DFT results

C2H6Cd (space group P21/c), on the lattice of C2H6Zn / HSE06+D3(BJ) / computed VBM–CBM gap 4.64 eV
Pb2ZnSnTe4 (space group P4/mmm, tetragonal) / DFT-LDA / computed VBM–CBM gap 0.00 eV
K2MnCl4Br2 (space group I4/mmm) / HSE06 hybrid DFT / computed VBM–CBM gap 1.30 eV
SnSc6Te10 (space group R-3m) / r²SCAN+D3(BJ) / computed VBM–CBM gap 0.30 eV
WTaSi4C6 (space group P3m1) / HSE06 hybrid DFT / computed VBM–CBM gap 0.00 eV
Y6ScInN8 (space group C2/m, monoclinic), +2% biaxial strain in the (001) plane / r2SCAN meta-GGA / computed VBM–CBM gap 0.91 eV
IrAuCd2In2 (space group P4/mmm, tetragonal) / HSE12s / computed VBM–CBM gap 0.00 eV
δ-Pd2Al3, +2% uniaxial strain along [1-100] / HSE06 hybrid DFT / computed VBM–CBM gap 0.00 eV